- CdZn$_3$SnO$_6$ (R3m): r²SCAN lowest optical phonon at the zone centre (negative if imaginary) 43.58 cm⁻¹
- FrOsF6 (R-3m): HSE theoretical band gap 3.72 eV